Simulation summary

Zr on C's site at the intrinsic stacking fault on (111) in C (carbon) in Fd$\bar{3}$m (q = 0) was studied in r2SCAN (VASP), where its Bader charge of Zr (on the site nearest the fault plane) equals 1.9 e, its shortest Zr-C distance (on the site nearest the fault plane) equals 1.930 Å, its displacement of Zr off its site (on the site nearest the fault plane) equals 0.01 Å, its Bader charge of Zr (far from the fault) equals 1.8 e, its shortest Zr-C distance (far from the fault) equals 1.886 Å and its displacement of Zr off its site (far from the fault) equals 0.45 Å.
A surface Zr atom (bonded to 4 O, and to O of the adsorbate; 0.8 Å below the adsorbate-free surface's top heavy atom) beside reacted EtOH (split into C2H5O (on Zr) and H (on O)) on clean (001)-oriented monoclinic ZrO$_{2}$ surface (adsorbate coverage of 0.93 per nm²) was studied in r2SCAN on r2SCAN+rVV10 geometries (remark: the surface is metastable, as it has a lower form; other products may be lower), where its Bader charge of Zr (ground state) equals 2.57 e and its Bader charge of Zr (with the core hole, counting its charge) equals 2.62 e.